Relaxed structures from a DFT study of NH2NH adsorbed on Ru(10-15) precovered with 1.8 acac per nm²

They can include metastable forms and reference structures, such as a clean host or a free molecule. Learned potentials proposed many of the starting structures, and made any amorphous part.

A slab (C15H24N2O6Ru100), relaxed in rev-vdW-DF2 with the first 50 atoms held:
147
Lattice="14.2115 0 0 -6.4626 11.9131 0 0 0 25" pbc="T T F"
Ru 7.378 0.919 6
Ru 6.086 3.301 6
Ru 4.793 5.684 6
Ru 3.501 8.067 6
Ru 2.208 10.449 6
Ru 0.273 0.148 6.134
Ru -1.02 2.53 6.134
Ru -2.312 4.913 6.134
Ru -3.605 7.296 6.134
Ru -4.897 9.678 6.134
Ru 4.793 1.058 6.803
Ru 3.501 3.441 6.803
Ru 2.208 5.824 6.803
Ru 0.916 8.206 6.803
Ru -0.377 10.589 6.803
Ru 11.899 0.287 6.937
Ru 10.607 2.67 6.937
Ru 9.314 5.053 6.937
Ru 8.022 7.435 6.937
Ru 6.729 9.818 6.937
Ru 2.208 1.198 7.607
Ru 0.916 3.581 7.607
Ru -0.377 5.963 7.607
Ru -1.669 8.346 7.607
Ru -2.962 10.729 7.607
Ru 9.314 0.427 7.741
Ru 8.022 2.81 7.741
Ru 6.729 5.192 7.741
Ru 5.437 7.575 7.741
Ru 4.144 9.957 7.741
Ru -0.377 1.338 8.411
Ru -1.669 3.72 8.411
Ru -2.962 6.103 8.411
Ru -4.254 8.485 8.411
Ru -5.547 10.868 8.411
Ru 6.729 0.567 8.544
Ru 5.437 2.949 8.544
Ru 4.144 5.332 8.544
Ru 2.852 7.714 8.544
Ru 1.559 10.097 8.544
Ru 11.25 1.477 9.214
Ru 9.957 3.86 9.214
Ru 8.665 6.242 9.214
Ru 7.372 8.625 9.214
Ru 6.08 11.008 9.214
Ru 4.144 0.706 9.348
Ru 2.852 3.089 9.348
Ru 1.559 5.471 9.348
Ru 0.267 7.854 9.348
Ru -1.026 10.237 9.348
Ru 8.669 1.629 10.014
Ru 7.378 4.003 10.019
Ru 6.083 6.389 10.018
Ru 4.803 8.772 10.027
Ru 3.496 11.149 10.018
Ru 1.569 0.848 10.127
Ru 0.275 3.232 10.123
Ru -1.012 5.618 10.128
Ru -2.303 7.996 10.122
Ru -3.596 10.381 10.124
Ru 6.071 1.769 10.79
Ru 4.788 4.143 10.771
Ru 3.5 6.532 10.774
Ru 2.209 8.913 10.767
Ru 0.897 11.28 10.804
Ru 13.182 0.975 10.923
Ru 11.876 3.372 10.927
Ru 10.603 5.744 10.946
Ru 9.294 8.133 10.943
Ru 8.001 10.512 10.972
Ru 2.19 4.266 11.625
Ru 0.901 6.654 11.639
Ru -0.386 9.033 11.64
Ru -1.695 11.418 11.617
Ru 10.564 1.111 11.711
Ru 3.476 1.91 11.654
Ru 9.304 3.515 11.714
Ru 7.974 5.867 11.734
Ru 6.711 8.275 11.741
Ru 5.422 10.654 11.727
Ru 0.884 2.031 12.319
Ru -0.409 4.411 12.315
Ru -1.671 6.774 12.317
Ru -3.019 9.179 12.348
Ru -4.282 11.582 12.315
Ru 7.994 1.273 12.456
Ru 6.634 3.618 12.494
Ru 5.39 6.001 12.469
Ru 4.111 8.437 12.46
Ru 2.77 10.757 12.481
Ru 12.517 2.174 13.102
Ru 10.005 6.929 13.13
Ru 7.416 11.791 13.15
Ru 11.338 4.574 13.152
Ru 8.755 9.345 13.152
Ru 5.431 1.456 13.271
Ru 4.167 3.773 13.332
Ru 2.886 6.207 13.29
Ru 1.549 8.545 13.287
Ru 0.34 10.965 13.309
O -3.547 9.315 14.457
N 6.027 0.212 14.848
H 0.763 4.129 14.785
H -1.23 8.029 14.799
H 4.378 11.738 14.828
H 9.814 1.543 14.883
H 6.569 6.385 14.895
C -3.398 8.008 14.878
O 7.86 8.71 14.892
H -1.982 10.724 14.869
N -0.965 10.818 15.024
O 14.005 0.282 15.133
C 11.431 3.012 15.125
H 9.305 3.224 15.13
O 3.417 3.997 15.139
C 2.633 5.112 15.145
C 12.777 0.801 15.156
C 12.657 2.247 15.239
O 11.519 4.348 15.168
C 9.696 7.21 15.322
C 8.318 7.548 15.257
O 1.587 8.085 15.308
C 10.049 2.47 15.421
H 0.599 5.797 15.431
C 3.316 6.354 15.448
H -0.648 2.796 15.508
C 1.186 4.872 15.483
C -2.042 7.702 15.47
C 2.825 7.689 15.506
H 5.669 10.735 15.523
C 5.224 11.737 15.531
H 6.643 0.471 15.625
H 4.376 6.248 15.69
H -1.929 6.628 15.67
C 7.287 6.562 15.721
H 4.811 8.571 15.656
H 3.444 9.732 15.687
H 9.954 6.274 15.824
H -0.636 10.327 15.861
H 7.724 5.599 16.017
C 3.783 8.74 16.007
H -1.937 8.242 16.431
H 11.304 0.043 16.544
H 9.961 2.281 16.507
H 1.121 4.46 16.507
H 6.727 6.994 16.566
H 3.79 8.708 17.111

A slab (C15H24N2O6Ru100), relaxed in rev-vdW-DF2 with the first 50 atoms held:
147
Lattice="14.2115 0 0 -6.4626 11.9131 0 0 0 25" pbc="T T F"
Ru 7.378 0.919 6
Ru 6.086 3.301 6
Ru 4.793 5.684 6
Ru 3.501 8.067 6
Ru 2.208 10.449 6
Ru 0.273 0.148 6.134
Ru -1.02 2.53 6.134
Ru -2.312 4.913 6.134
Ru -3.605 7.296 6.134
Ru -4.897 9.678 6.134
Ru 4.793 1.058 6.803
Ru 3.501 3.441 6.803
Ru 2.208 5.824 6.803
Ru 0.916 8.206 6.803
Ru -0.377 10.589 6.803
Ru 11.899 0.287 6.937
Ru 10.607 2.67 6.937
Ru 9.314 5.053 6.937
Ru 8.022 7.435 6.937
Ru 6.729 9.818 6.937
Ru 2.208 1.198 7.607
Ru 0.916 3.581 7.607
Ru -0.377 5.963 7.607
Ru -1.669 8.346 7.607
Ru -2.962 10.729 7.607
Ru 9.314 0.427 7.741
Ru 8.022 2.81 7.741
Ru 6.729 5.192 7.741
Ru 5.437 7.575 7.741
Ru 4.144 9.957 7.741
Ru -0.377 1.338 8.411
Ru -1.669 3.72 8.411
Ru -2.962 6.103 8.411
Ru -4.254 8.485 8.411
Ru -5.547 10.868 8.411
Ru 6.729 0.567 8.544
Ru 5.437 2.949 8.544
Ru 4.144 5.332 8.544
Ru 2.852 7.714 8.544
Ru 1.559 10.097 8.544
Ru 11.25 1.477 9.214
Ru 9.957 3.86 9.214
Ru 8.665 6.242 9.214
Ru 7.372 8.625 9.214
Ru 6.08 11.008 9.214
Ru 4.144 0.706 9.348
Ru 2.852 3.089 9.348
Ru 1.559 5.471 9.348
Ru 0.267 7.854 9.348
Ru -1.026 10.237 9.348
Ru 8.669 1.626 10.013
Ru 7.378 4.001 10.017
Ru 6.088 6.393 10.01
Ru 4.799 8.769 10.03
Ru 3.498 11.145 10.018
Ru 1.567 0.85 10.126
Ru 0.278 3.23 10.126
Ru -1.016 5.613 10.125
Ru -2.303 7.997 10.121
Ru -3.595 10.379 10.125
Ru 6.073 1.764 10.79
Ru 4.798 4.15 10.78
Ru 3.505 6.53 10.767
Ru 2.202 8.905 10.764
Ru 0.9 11.276 10.806
Ru 13.184 0.974 10.925
Ru 11.876 3.37 10.927
Ru 10.601 5.743 10.945
Ru 9.298 8.134 10.941
Ru 7.998 10.513 10.97
Ru 3.474 1.906 11.642
Ru 2.184 4.268 11.642
Ru 0.879 6.659 11.619
Ru -0.381 9.033 11.645
Ru -1.694 11.42 11.617
Ru 10.565 1.108 11.708
Ru 9.297 3.514 11.718
Ru 7.979 5.871 11.731
Ru 6.714 8.278 11.739
Ru 5.42 10.653 11.723
Ru 0.886 2.028 12.327
Ru -0.408 4.409 12.316
Ru -1.675 6.773 12.315
Ru -3.017 9.177 12.349
Ru -4.286 11.583 12.316
Ru 7.998 1.267 12.457
Ru 6.671 3.601 12.482
Ru 5.425 6.013 12.465
Ru 4.082 8.394 12.471
Ru 2.772 10.734 12.486
Ru 12.511 2.167 13.104
Ru 10.001 6.929 13.131
Ru 8.759 9.351 13.148
Ru 11.332 4.572 13.152
Ru 7.418 11.791 13.154
Ru 5.424 1.453 13.27
Ru 4.151 3.804 13.284
Ru 2.89 6.151 13.269
Ru 1.586 8.55 13.315
Ru 0.347 10.964 13.313
O -3.551 9.32 14.458
H -1.243 8.011 14.825
H 4.216 11.831 14.79
N 6.026 0.212 14.851
H 9.733 1.661 14.871
H 6.508 6.479 14.879
C -3.412 8.013 14.884
O 7.863 8.751 14.891
H -1.981 10.72 14.858
H 0.077 5.568 14.97
N -0.966 10.816 15.023
O 13.877 0.207 15.149
C 12.672 0.777 15.15
C 11.42 3.047 15.13
C 1.973 6.587 15.138
C 12.614 2.227 15.243
H 9.306 3.356 15.171
O 11.565 4.377 15.174
C 8.301 7.578 15.242
O 1.489 7.857 15.177
C 3.43 6.414 15.349
C 9.673 7.223 15.318
C 10.018 2.56 15.432
O 4.125 4.117 15.366
H 5.449 10.722 15.425
H -0.667 2.74 15.509
H 1.425 4.514 15.484
C -2.066 7.705 15.49
C 5.067 11.751 15.482
H 6.649 0.461 15.625
C 0.995 5.522 15.577
H -1.969 6.634 15.71
C 7.248 6.611 15.695
H 3.909 7.351 15.661
H 9.919 6.284 15.822
H -0.645 10.325 15.862
C 4.008 5.228 15.962
H 7.659 5.63 15.965
H -1.965 8.26 16.444
H 11.166 0.033 16.506
H 9.935 2.343 16.513
H 0.715 5.698 16.633
H 6.716 7.05 16.554
C 4.478 5.283 17.388
H 5.368 4.656 17.534
H 4.671 6.312 17.715
H 3.674 4.878 18.027
